{"formula": "FSY", "sg": "No. 186", "xc": "r²SCAN+D4", "frequency of the most intense infrared-active mode [1/cm]": 207, "integrated molar absorption coefficient of the strongest IR line [km/mol per formula unit]": 730, "total IR intensity per unit volume [km/mol per Å³]": 23.76, "frequency of the highest optical mode at q = 0 neglecting LO–TO splitting [1/cm]": 445}
{"formula": "CsLiO4W", "sg": "No. 82", "xc": "DFT (r2SCAN)", "frequency of the most intense infrared-active mode [1/cm]": 848, "integrated molar absorption coefficient of the strongest IR line [km/mol per formula unit]": 1495, "total IR intensity per unit volume [km/mol per Å³]": 22.11, "relative contribution of the strongest band to the total infrared intensity [%]": 47, "frequency of the highest optical mode at q = 0 neglecting LO–TO splitting [1/cm]": 969}